Calculated properties

Task: estimate the transition-state theory on optB88-vdW//r2SCAN+rVV10 (no better than guessing on published processes) result for the initial uptake of bis(ethylbenzene)molybdenum with no inhibitor on uncovered Mo(110) compared with OH/NH-terminated β-Si3N4(0001) (6.0 and 6.0 per nm² respectively) (precursor at 10 Pa) (remark: r2SCAN+rVV10 missed its lab check on sticking probabilities; first steps on ideal surfaces, not a film's selectivity; the limits are for a further step that takes 1 s or no time; the slab has a lower form; this approach missed its lab check on selectivity; uptake on Mo(110) may be too high; uptake on hydroxylated Si3N4 may be too low).
Answer: lower end of the estimated range of log10 of the Mo(110) versus hydroxylated Si3N4 uptake-rate ratio at 150 °C 10.2, lower end of the estimated range of log10 of the Mo(110) versus hydroxylated Si3N4 uptake-rate ratio at 250 °C 9.3, lower end of the estimated range of log10 of the Mo(110) versus hydroxylated Si3N4 uptake-rate ratio at 350 °C 8.7, upper limit of log10(uptake rate on Mo(110) / uptake rate on hydroxylated Si3N4) at 150 °C 13.7, upper limit of log10(uptake rate on Mo(110) / uptake rate on hydroxylated Si3N4) at 250 °C 14.7 and upper limit of log10(uptake rate on Mo(110) / uptake rate on hydroxylated Si3N4) at 350 °C 15.2